{"formula": "F1 N1 Re1", "sg": "No. 31", "case": "nonmagnetic calculation", "xc": "r2SCAN", "formation energy [eV per atom]": -0.90}
{"formula": "B1 Be7 P3", "sg": "No. 38", "xc": "r2SCAN+rVV10", "formation energy [eV per atom]": -0.22}